{"formula": "copper (Cu)", "sg": "Fm-3m", "case": "decohesion at a (111) layer of bismuth atoms substituting for copper, Bi coverage 2.01 atoms nm⁻² or 1 per 9 primitive 1×1 cells of the plane, no net cell charge, cut through a 2.06 Å interlayer gap, Bi embedded in the bulk before separation", "xc": "DFT-r2SCAN", "QTAIM atomic charge q(Bi) [e]": 0.14, "shortest bismuth-copper distance [Å]": 2.614, "out-of-plane expansion at the sheet [Å]": 0.19}
{"formula": "PtAl2", "sg": "Fm-3m, #225", "case": "bismuth atom occupying an aluminum lattice site", "xc": "DFT-r2SCAN", "QTAIM atomic charge q(Bi) [e]": 0.23, "magnetic moment on the Bi atom [μ_B]": 0, "relaxation volume [Å³]": 12.9, "shortest bismuth-platinum distance [Å]": 2.71, "shortest bismuth-aluminum distance [Å]": 3.04}